DFT results

Crystal	Symmetry	Theory	Result
BaMgB2O5	#5	DFT (r2SCAN)	electron density of states mass 0.53 m_e; effective density of conduction states at 300 K 9.7e+18 per cm³; distance to the next conduction band 1.29 eV; hole mass 3.3 m_e; hole density of states mass 6.7 m_e; effective density of valence states at 300 K 4.3e+20 per cm³
PdAu2O4	#130	DFT (r2SCAN)	nearest neighbours (Pd–O) 1.99 Å; nearest neighbours (Au–O) 2.02 Å